According to DFT-r2SCAN, a Zn atom (bonded to 5 O; 3.04 Å from the defect) at interstitial H (charge -1; as a hydroxyl; nearest metals Zn at 2.3 Å, Zn at 2.5 Å, In at 2.6 Å, In at 2.6 Å and Ga at 3.0 Å) in InGaZnO4 quenched into the amorphous state at 3 K ps⁻¹ (remark: such values missed their lab check; a learned potential made the glass; it may ionize in a larger cell; metals trap two of the electrons, and in HSE06 such forms are almost never as stable as charge +1) has a ⁶⁷Zn quadrupolar coupling constant C_Q of -15.5 MHz and an EFG asymmetry parameter η of 0.67.

According to HSE06 on r²SCAN geometries, a Zn atom (bonded to 4 O; 3.59 Å from the defect) at an O vacancy (charge 0; the missing O was bonded to 1 In and 3 Zn; nearest metals In at 1.6 Å, Zn at 1.8 Å, Zn at 2.3 Å, Zn at 2.4 Å and Ga at 3.6 Å) in amorphous In-Ga-Zn-O (In:Ga:Zn = 1:1:2) (remark: such values missed their lab check; a learned potential made the glass) has a ⁶⁷Zn quadrupolar coupling constant C_Q of -17.2 MHz.

At the HSE06 on r²SCAN geometries level, a Zn atom (bonded to 4 O at 1.94 to 2.06 Å) in amorphous In-Ga-Zn oxide (In:Ga:Zn = 1:1:4) (defect-free, quenched sample 3) (remark: such values missed their lab check; a learned potential made the glass) shows a ⁶⁷Zn quadrupolar coupling constant C_Q of 12.7 MHz.

According to LAK on r²SCAN geometries, a Zn atom (bonded to 5 O; 2.45 Å from the defect) at interstitial H (charge +1; as a hydroxyl; nearest metals Zn at 2.5 Å, Zn at 2.5 Å, Zn at 2.5 Å, In at 2.6 Å and Zn at 3.1 Å) in amorphous In-Ga-Zn-O (In:Ga:Zn = 1:3:6) (remark: such values missed their lab check; a learned potential made the glass) has a ⁶⁷Zn quadrupolar coupling constant C_Q of 12.5 MHz.

At the HSE06 on r²SCAN geometries level, a Zn atom (bonded to 3 O; to 4 O without the defect; 2.54 Å from the defect) at an O vacancy (charge +2; the missing O was bonded to 1 Ga and 2 Zn; nearest metals Zn at 2.4 Å, Zn at 2.5 Å, Ga at 2.7 Å, In at 2.9 Å and Ga at 3.4 Å) in amorphous In-Ga-Zn-O (In:Ga:Zn = 5:1:3) (remark: such values missed their lab check; a learned potential made the glass) shows a ⁶⁷Zn quadrupolar coupling constant C_Q of 58.1 MHz.

At the HSE06 on r²SCAN geometries level, a Zn atom (bonded to 4 O; 3.95 Å from the defect) at an O vacancy holding one H (charge +1; as H on metal; the missing O was bonded to 1 In, 1 Ga and 2 Zn; nearest metals Zn at 2.0 Å, Zn at 2.0 Å, In at 2.5 Å, Ga at 2.9 Å and Ga at 3.2 Å) in amorphous In-Ga-Zn-O (In:Ga:Zn = 3:1:2) (remark: such values missed their lab check; a learned potential made the glass) shows a ⁶⁷Zn quadrupolar coupling constant C_Q of 27.4 MHz.

According to LAK on r²SCAN geometries, a Zn atom (bonded to 4 O at 1.91 to 2.02 Å) in amorphous In-Ga-Zn oxide (In:Ga:Zn = 1:3:2) (defect-free, quenched sample 4) (remark: such values missed their lab check; a learned potential made the glass) has a ⁶⁷Zn quadrupolar coupling constant C_Q of -22.0 MHz.

According to HSE06 on r²SCAN geometries, a Zn atom (bonded to 3 O and 1 H; to 4 O without the defect; 1.78 Å from the defect) at an O vacancy holding one H (charge -1; as H on metal; the missing O was bonded to 2 In and 2 Zn; nearest metals Zn at 1.8 Å, Zn at 1.9 Å, In at 2.1 Å, In at 2.5 Å and Zn at 3.6 Å) in amorphous In-Ga-Zn-O (In:Ga:Zn = 4:2:3) (remark: such values missed their lab check; a learned potential made the glass; it may ionize in a larger cell; metals trap two of the electrons, and in HSE06 such forms are almost never as stable as charge +1) has a ⁶⁷Zn quadrupolar coupling constant C_Q of 22.0 MHz.